[DFT (r2SCAN)] CrNiRuGa (space group F-43m): electrons per atom (filled shells, Ga 4s) = 1.2, band centre from the Fermi level (filled shells, Ga 4s) = -7.57 eV, electrons per atom (filled shells, Ga 4p) = 2.4, band centre from the Fermi level (filled shells, Ga 4p) = -4.01 eV
[DFT (r2SCAN)] Cs2LiCo(CN)6 (space group Fm-3m): electrons per atom (filled shells, N 2p) = 3.6, band centre from the valence band top (filled shells, N 2p) = -1.97 eV
[DFT (r2SCAN)] Sr2AlPaO6 (space group P21/c): electrons per atom (filled shells, Al 3p) = 0.7, band centre from the valence band top (filled shells, Al 3p) = -3.21 eV, electrons per atom (filled shells, Pa 6d) = 1.8, band centre from the valence band top (filled shells, Pa 6d) = -2.76 eV, electrons per atom (filled shells, Pa 5f) = 1.6, band centre from the valence band top (filled shells, Pa 5f) = -1.54 eV
[DFT (r2SCAN)] BaMg2Zn4Al (space group R-3m): electrons per atom (filled shells, Ba 5p) = 6.0, band centre from the Fermi level (filled shells, Ba 5p) = -13.75 eV, electrons per atom (filled shells, Zn 3d) = 10, band centre from the Fermi level (filled shells, Zn 3d) = -7.49 eV, electrons per atom (filled shells, Al 3p) = 3.6, band centre from the Fermi level (filled shells, Al 3p) = -3.30 eV
[DFT (r2SCAN)] Fe2RuGe (space group Pmmm): electrons per atom (filled shells, Fe 3d) = 6.7, band centre from the Fermi level (filled shells, Fe 3d) = -2.80 eV, electrons per atom (filled shells, Ru 4d) = 7.5, band centre from the Fermi level (filled shells, Ru 4d) = -3.02 eV, electrons per atom (filled shells, Ge 4s) = 1.3, band centre from the Fermi level (filled shells, Ge 4s) = -10.13 eV
[DFT (r2SCAN)] VRh8Ga2 (space group C2/m): electrons per atom (filled shells, V 3d) = 3.7, band centre from the Fermi level (filled shells, V 3d) = -2.40 eV, electrons per atom (filled shells, Rh 4d) = 8.2, band centre from the Fermi level (filled shells, Rh 4d) = -2.93 eV, electrons per atom (filled shells, Ga 4s) = 1.1, band centre from the Fermi level (filled shells, Ga 4s) = -7.40 eV
[DFT (r2SCAN)] CrFe2Ni9 (space group P4/mmm): electrons per atom (filled shells, Cr 3d) = 5.2, band centre from the Fermi level (filled shells, Cr 3d) = -1.88 eV, electrons per atom (filled shells, Fe 3d) = 6.6, band centre from the Fermi level (filled shells, Fe 3d) = -3.77 eV, electrons per atom (filled shells, Ni 3d) = 8.8, band centre from the Fermi level (filled shells, Ni 3d) = -2.39 eV
[DFT (r2SCAN)] Y4SbAsS2 (space group P2/m): electrons per atom (filled shells, Y 4d) = 2.1, electrons per atom (filled shells, Sb 5s) = 1.5, band centre from the Fermi level (filled shells, Sb 5s) = -9.92 eV, electrons per atom (filled shells, Sb 5p) = 3.9, band centre from the Fermi level (filled shells, Sb 5p) = -2.89 eV, electrons per atom (filled shells, As 4s) = 1.5
[DFT (r2SCAN)] Zr4FePd (space group P4/mcc): electrons per atom (filled shells, Zr 4d) = 3.1, band centre from the Fermi level (filled shells, Zr 4d) = -1.46 eV, electrons per atom (filled shells, Fe 3d) = 6.8, band centre from the Fermi level (filled shells, Fe 3d) = -2.27 eV, electrons per atom (filled shells, Pd 4d) = 9.2, band centre from the Fermi level (filled shells, Pd 4d) = -3.89 eV
[r2SCAN+rVV10] Rb3CeSc2S6 (space group C2/m): electrons per atom (filled shells, Rb 4p) = 6.0, band centre from the valence band top (filled shells, Rb 4p) = -12.26 eV, electrons per atom (filled shells, Ce 5d) = 1.8, electrons per atom (filled shells, Ce 4f) = 1.2, band centre from the valence band top (filled shells, Ce 4f) = -0.34 eV, electrons per atom (filled shells, Sc 3d) = 1.5
[DFT (r2SCAN)] zirconium pyroarsenate (space group Pnnm): electrons per atom (filled shells, Zr 4d) = 1.7, band centre from the valence band top (filled shells, Zr 4d) = -3.39 eV, electrons per atom (filled shells, As 4s) = 0.4, band centre from the valence band top (filled shells, As 4s) = -8.79 eV, electrons per atom (filled shells, As 4p) = 1.1, band centre from the valence band top (filled shells, As 4p) = -4.73 eV
[DFT (r2SCAN)] Y3Co2Ga (space group P4/mmm): electrons per atom (filled shells, Y 4d) = 2.2, band centre from the Fermi level (filled shells, Y 4d) = -1.78 eV, electrons per atom (filled shells, Co 3d) = 7.8, band centre from the Fermi level (filled shells, Co 3d) = -1.79 eV, electrons per atom (filled shells, Ga 4s) = 1.2, band centre from the Fermi level (filled shells, Ga 4s) = -6.25 eV
[r2SCAN+rVV10] C5H6N3Br (space group P-1): electrons per atom (filled shells, Br 4p) = 5.0, band centre from the valence band top (filled shells, Br 4p) = -2.95 eV
[r2SCAN+rVV10] Rb7O2Br3 (space group I4/mmm): electrons per atom (filled shells, Rb 4p) = 6.0, band centre from the valence band top (filled shells, Rb 4p) = -11.86 eV, electrons per atom (filled shells, O 2p) = 5.4, band centre from the valence band top (filled shells, O 2p) = -0.60 eV, electrons per atom (filled shells, Br 4p) = 5.7, band centre from the valence band top (filled shells, Br 4p) = -4.21 eV
[DFT (r2SCAN)] Ga2Al (space group Cmmm): electrons per atom (filled shells, Ga 4s) = 1.2, band centre from the Fermi level (filled shells, Ga 4s) = -5.45 eV, electrons per atom (filled shells, Ga 4p) = 1.9, band centre from the Fermi level (filled shells, Ga 4p) = -4.55 eV, electrons per atom (filled shells, Al 3p) = 1.8, band centre from the Fermi level (filled shells, Al 3p) = -4.91 eV
[DFT (r2SCAN)] V5NiRu6 (space group Immm): electrons per atom (filled shells, V 3d) = 3.8, band centre from the Fermi level (filled shells, V 3d) = -2.86 eV, electrons per atom (filled shells, Ni 3d) = 8.8, band centre from the Fermi level (filled shells, Ni 3d) = -1.82 eV, electrons per atom (filled shells, Ru 4d) = 7.3, band centre from the Fermi level (filled shells, Ru 4d) = -3.48 eV